Calculated properties

When a Ti atom (bonded to 4 Br, and to 3 O of the surface) of intact adsorbed TiBr4 on clean (0001) face of Al$_2$O$_3$ in the alpha phase (coverage = 0.73/nm2) is calculated with HSE06 ΔSCF on r2SCAN+rVV10 geometries (remark: its lab check passed, but had no case like this; partly dissociated, with a bond stretched by over 18%; its calibration, in a metal, may not carry over; less sure, as electrons probably drifted into a level that the hole pulls down; less sure for a transition metal in a compound), the Ti 2p3/2 binding energy (referenced to the vacuum level of the adsorbate-free surface, calibrated to one measured line) is 463.29 eV. We ran r2SCAN-D4/SMD//B3LYP-D4 on the Si-Si bond-breaking attack of NH$_2$O⁻(aq) on the SiH$_2$F-SiH$_3$ cluster model of silicon (3 added explicit waters, c(etchant) = 1 mol/L, along the associative path) (remark: this method missed its lab check; no saddle was found, so a constrained structure stands in for it) and found that its G$_{rel}$ of the 1st TS (forming Si–O bond, 25 °C, zero at separated reactants) is 28.4 kJ mol⁻¹. We ran r2SCAN+rVV10//rev-vdW-DF2 on surface decomposition of C$_2$H$_2$* to CHC* + H* on the Al termination of NiAl(100) (remark: the same calculation in rev-vdW-DF2 missed its lab check) and found that its intrinsic activation energy of the surface step, from the adsorbed reactant is 1.30 eV and its apparent activation energy relative to the gas-phase reactant is -1.90 eV. We ran RPBE on interstitial N complexed with a Rh-site vacancy (N$_{\mathrm{i}}$–V$_{\mathrm{Rh}}$) in Rh$_2$Si [Pnma, No. 62] (4c-site Rh vacancy, first neighbor Si at 2.47 Å) (remark: not checked against measurements) and found that its formation energy above that of the most favorable N site, at the Rh-rich extreme where the formation energy of a native defect falls to zero is 1.82 eV, its formation energy above that of the most favorable N site, at the Si-rich extreme where the formation energy of a native defect falls to zero is 0.00 eV and its formation energy above that of the most favorable N site, for chemical potentials at the middle of their allowed range is 0.00 eV. When β-Ga$_2$O$_3$ (space group C2/m) doped with 3.2×10²¹ cm⁻³ Ta (8.33% substitution on the Ga sublattice) (periodically repeated neutral dopants, site with 6 O neighbors and point symmetry m, r2SCAN lattice constants of the pristine host, no SOC) is calculated with HSE06 on r2SCAN geometries (remark: not checked against measurements; one dopant per cell can't show mixed charge states; dopant states pin the Fermi level, so the carrier count is an estimate), the free electrons per dopant is 0.64. We ran RPBE on r2SCAN geometries on Ru migration by the vacancy mechanism in ScAl [Pm-3m] (on Al's site, paired with a vacancy of Al) (remark: the same calculation in r2SCAN missed its lab check; the whole cell distorts, so it may depend on the cell's size; an upper bound) and found that its extrinsic diffusion activation energy (fixed vacancy concentration) is 2.42 eV. When H interstitial near the 4H-SiC(11-20)/nitrided SiO$_2$ interface (2.3 Å from interface 1 in a-SiO$_2$, bonded to 1 N for q = +1 and to 1 Si for q = -1) is calculated with HISS (remark: one site in one model; one charge is only metastable; its depth differs with its charge; the same calculation in HSE06 missed its lab check), the ε(+1/0) − E$_{VBM}$, 4H-SiC is 4.27 eV. When an In atom (bonded to 6 O at 2.14 to 2.30 Å) in amorphous In-Zn oxide (In:Zn = 1:2) (defect-free, quenched sample 3) is calculated with HSE06 on r2SCAN geometries (remark: such values missed their lab check, which had only other elements; a learned potential made the glass), the ¹¹⁵In quadrupole coupling C_Q (eQV_zz/h) is 227 MHz. When a Ga atom (neighbours O at 1.83, 1.85, 1.86, 1.93 and 2.31 Å; nearest metal Ga at 2.94 Å; 1.93 Å from the defect) at an O vacancy (charge +2; the missing O was bonded to 3 Ga; nearest metals Ga at 1.9 Å, Ga at 2.2 Å, Ga at 2.9 Å, Ga at 3.0 Å and Ga at 3.2 Å) in non-crystalline Ga$_2$O$_3$ is calculated with r2SCAN ΔSCF (remark: not checked against measurements; a learned potential made the glass; includes a lasting rearrangement of the glass; without the cell's charged background, about 0.2 eV higher per unit of positive charge), the XPS chemical shift ΔE$_b$ of the Ga 2p level relative to its mean in the defect-free film is 0.46 eV. When an MFM capacitor at 0 V (ferroelectric: Pca21 Hf$_{0.5}$Zr$_{0.5}$O$_2$ (111), both electrodes: Ir (111)) (6 cation planes thick, ordered alloy, fcc Ir strained to fit the film, abrupt single-domain model, polarization counted from cubic fluorite, with 1/2 H added for each outermost cation at its top interface, polarized away from the top interface) is calculated with r2SCAN+rVV10 (remark: not checked against measurements), the change in conduction band offset at the top electrode relative to the stoichiometric interface is 0.07 eV. When Ge on Si's site near the interface of SiO2 on Si0.5Ge0.5(001) strained to Si (1.2 Å into the amorphous SiO2 from interface 1, at a site bonded to 4 O) is calculated with HISS (remark: one site in one model; shallow levels aren't counted), the stable charge state across the Si$_{0.5}$Ge$_{0.5}$ band gap is 0.00 e. When C$_2$H$_6$ on amorphous HfO$_2$ (6.7 F per nm²) (coverage 0.84 × 10¹⁴ cm⁻², molecular state) is calculated with r2SCAN+rVV10 (remark: not checked against measurements; one small patch, and a learned potential made the glass; the surface is metastable, as it has a lower form), the electronic adsorption energy ΔE$_{ads}$, exothermic negative is -0.48 eV. We ran rev-vdW-DF2 on *CH$_3$NC(CH$_3$)NCH$_2$ → *CH$_3$CNCH$_3$ + *CH$_2$N on the Al-terminated (10-11) facet of Ni$_2$Al$_3$ (remark: this method missed its lab check; a much lower path may exist) and found that its intrinsic activation energy of the surface step, from the adsorbed reactant is 1.34 eV and its apparent activation energy relative to the gas-phase reactant is -2.73 eV. We ran r2SCAN on an O atom (neighbours Zn at 1.96 Å (which has 4 O), Zn at 2.09 Å (4 O), In at 2.18 Å (5 O), In at 2.20 Å (5 O)) in amorphous multicomponent oxide with In, Ga and Zn cations in a mole ratio of 2:1:2 (quenched, defect-free, sample ID 5) (remark: not checked against measurements; a learned potential made the glass) and found that its O 1s binding energy shift without final-state effects, relative to the O average in the defect-free film is -0.10 eV. When the conversion of HF and Zn(OH)(TeH)(H$_2$O)$_2$ to ZnF(OH)(H$_2$O)$_2$ and TeH$_2$ in an aqueous medium (un-ionized molecules at 1 M in pure water, without explicit solvation) is calculated with r2SCAN-D4/SMD//B3LYP-D4 (remark: checked against only a few measurements; the continuum hydrates HF too weakly), the Gibbs free energy of reaction at 25 °C is 16.5 kJ mol⁻¹. We ran rev-vdW-DF2 on one Rh solute atom at a top-plane substitutional site of the Mo(321) stepped surface (remark: this method missed its lab check on pure metals) and found that its ΔE$_{sub}$ (Rh from Rh(s), Mo to Mo(s)) is -0.69 eV and its solute segregation energy (zero at the corresponding site 4.0 Å deep, negative where this site is more stable) is -1.16 eV. When an O atom (bonded to 1 Si at 1.56 Å and 1 Hf at 2.01 Å with an angle of 126°; 0.1 Å into the amorphous HfO2 from the SiO2/HfO2 interface nearest the channel's upper face) in a stack of HfO$_2$/SiO$_2$ on Si$_{0.5}$Ge$_{0.5}$(001) pseudomorphically strained to Si is calculated with PBEsol ΔSCF on HSE06 geometries (remark: atoms' shifts narrowly missed their lab check; one small model of the interface; the alloy is an ordered stand-in; a final state kept from drawing electrons into an empty level; includes this model's interface dipole), the ΔE$_B$(O 1s) relative to the average inside the amorphous SiO$_2$ on the upper channel face is -1.57 eV, the O 1s binding energy shift due to initial-state effects, relative to the line averaged over the interior of the amorphous SiO$_2$ film on the channel's upper side is -1.10 eV and the core-hole relaxation part of the O 1s chemical shift with respect to the interior average of the amorphous SiO$_2$ on the channel's upper surface is -0.47 eV. When gaseous PtCCl2O, the monomer of Pt2(CO)2Cl4 (from the P42/m structure with 2 formula units per primitive unit cell) is calculated with rev-vdW-DF2, the total dipole moment is 0.54 D and the lowest harmonic wavenumber is 40 cm-1. When an O atom (bonded to 1 In and 3 Zn at 1.91 to 2.25 Å) in amorphous multicomponent oxide with In, Ga and Zn cations in a mole ratio of 1:1:4 (quenched, defect-free, sample ID 5) is calculated with HSE06 on r2SCAN geometries (remark: such values missed their lab check; a learned potential made the glass), the C_Q(¹⁷O) is 3.93 MHz. When crystalline InGaZnO$_4$ (R3m) at a substitutional V doping level of 1.4×10²¹/cm³ (Zn-site fraction 11.1%) (crystalline, separate Ga and Zn layers, periodic dopants (q = 0), undoped r2SCAN cell, w/o SOC) is calculated with HSE06 on r2SCAN geometries (remark: this method missed its lab check), the optical band gap widening of the undoped host with the same number of electrons in the rigid-band model is 1.341 eV, the optical mass m$_{opt}$ of the unperturbed host bands filled to the same electron concentration is 0.455 m_0 and the rigid-band unscreened plasma energy of the pristine host at equal electron density is 2.03 eV. When the reaction Zn* + en(g) → Zn(en)* (en = ethylenediamine) at a top Zn atom (originally bonded to 5 F) on ZnF2(110) (1.65 nm² cell) is calculated with RPBE//r2SCAN+rVV10 (remark: not checked against measurements), the ligand uptake energy (negative = exothermic) is -1.56 eV. We ran r2SCAN on an In atom (with a share of the trapped electrons; neighbours O at 2.10, 2.19, 2.23 and 2.28 Å; nearest metal Ga at 2.62 Å; 4.56 Å from the defect) at interstitial H (charge -1; as a hydroxyl; nearest metals Ga at 2.5 Å, Ga at 2.5 Å, Ga at 2.6 Å, Ga at 2.6 Å and Ga at 3.0 Å) in amorphous In-Ga oxide (In:Ga = 1:5) (remark: such values missed their lab check, which had only other elements; a learned potential made the glass; metals trap two of the electrons, and in HSE06 such forms are almost never as stable as charge +1) and found that its ¹¹⁵In quadrupole coupling C_Q (eQV_zz/h) is 336 MHz and its EFG asymmetry parameter η is 0.32. When an ordered monolayer of the alkyne C10H18 (Si-H* + R-C≡CH → Si-CH=CHR*, R = octyl) on Si(110):H (1 H per topmost Si) is calculated with BEEF-vdW on rev-vdW-DF2 geometries (remark: not checked against measurements; a small difference, which magnifies errors), the ΔE per added molecule (3.19 → 4.79 molecules/nm², ΔE < 0 favorable) is -2.3 eV. We ran r2SCAN on interstitial H in amorphous In-W-Zn-O with an In:W:Zn atomic ratio of 3:1:2 (remark: a learned potential made the glass; not checked against measurements; the RPA puts such levels lower in energy; single trapped electrons weren't searched, and may be lower in hybrids) and found that its site-to-site standard deviation of the +1/-1 thermodynamic transition level is 0.24 eV, its σ of ε(+1/-1) over sites, after any downhill hop at each charge is 0.24 eV and its standard deviation over sites of the (+1/-1) transition level (only hydride configurations counted for charge -1) is 0.22 eV. When an α-In2Se3-type monolayer of Al2S2Se (S-Al-Se-Al-S from the bottom) (relaxed from a polar start, fourfold metal below and sixfold above) is calculated with PBEsol (remark: not checked against measurements; another form is lower than the polar one), the absolute VBM position (referenced to the vacuum above) is -6.607 eV and the conduction band minimum relative to the top vacuum level is -5.266 eV. When CH$_3$ on the (111) surface of iridium precovered with 7.8 chlorine atoms per nm² (in-plane cell area 1.03 nm²) is calculated with rev-vdW-DF2 (remark: this method missed its lab check on clean surfaces; the layer rearranges into a higher form than its reference, and a lower one may exist; the search may have missed a lower arrangement of the layer), the adsorbate binding energy (negative = attractive) is -1.74 eV and the weakening of adsorption relative to the clean surface (positive if weaker) is 0.48 eV. When gaseous InF3(py) (name: trifluoro(pyridine)indium) is calculated with G0W0@ωB97X-D3(BJ)//ωB97X-D3(BJ) (remark: not checked against measurements), the binding energy of occupied level 2 counted down from the HOMO, degenerate levels counted once is 12.2 eV, the binding energy of occupied level 3 counted down from the HOMO, degenerate levels counted once is 12.2 eV, the binding energy of occupied level 4 counted down from the HOMO, degenerate levels counted once is 12.8 eV, the binding energy of occupied level 5 counted down from the HOMO, degenerate levels counted once is 13.1 eV, the binding energy of occupied level 6 counted down from the HOMO, degenerate levels counted once is 13.5 eV and the binding energy of occupied level 7 counted down from the HOMO, degenerate levels counted once is 13.8 eV. When N on the P site complexed with a P-site vacancy (NP–VP) in InP (charge -1, atom: N with 4 In at 2.22 to 2.28 Å, part of the defect) is calculated with r2SCAN, the net Bader charge on N in the ground state is -1.27 e. When aqueous-phase Si–O bond scission by HF + H$_3$O⁺ in the SiGe model cluster Si(GeH$_3$)$_3$-OH (microsolvated by 3 additional H2O, c(preassociated etchant) = 1 mol/L, associative path) is calculated with LC-ωPBE-D3(BJ)/SMD//B3LYP-D4 (remark: this method missed its lab check; no saddle was found, so a constrained structure stands in for it), the G(TS2) − G(separated reactants) for the Si–O bond-breaking step at 25 °C is 45.1 kJ mol⁻¹. We ran r2SCAN-D4//ωB97X-D3(BJ) on the gas-phase protolysis Ti(N(CH3)2)3Cp + HCOOH → Ti(N(CH3)2)3(HCOO) + CpH (remark: the same calculation in ωB97M-V missed its lab check on transition metals' reaction enthalpies) and found that its heat of reaction ΔH at 298 K is -34.6 kJ mol⁻¹. When an O atom (of a hydroxyl; neighbours Ga at 2.03 Å (which has 5 O), Zn at 2.04 Å (4 O), In at 2.16 Å (6 O); H at 0.994 Å; 0.99 Å from the defect) at interstitial H (charge +1; as a hydroxyl; nearest metals Zn at 2.4 Å, Ga at 2.5 Å, In at 2.7 Å, Zn at 2.8 Å and Zn at 2.9 Å) in amorphous multicomponent oxide with In, Ga and Zn cations in a mole ratio of 1:2:1 is calculated with r2SCAN with half a core hole (remark: such values missed their lab check; a learned potential made the glass), the oxygen K-edge absorption threshold shift ΔE relative to the same atom in the absence of the defect is 1.88 eV and the O K-edge XAS centroid shift vs. the same atom in the defect-free structure is 1.23 eV. When gaseous SiF(NH2)3 (name: triaminofluorosilane) is calculated with binary-encounter-Bethe (BEB) theory on G0W0 levels//ωB97X-D3(BJ) (remark: not checked against measurements), the electron collisional ionisation rate coefficient in a Maxwellian plasma with kT_e = 2 eV is 2.6e-16 m³/s, the electron collisional ionisation rate coefficient in a Maxwellian plasma with kT_e = 3 eV is 2.1e-15 m³/s, the electron collisional ionisation rate coefficient in a Maxwellian plasma with kT_e = 5 eV is 1.4e-14 m³/s and the electron collisional ionisation rate coefficient in a Maxwellian plasma with kT_e = 10 eV is 7.6e-14 m³/s.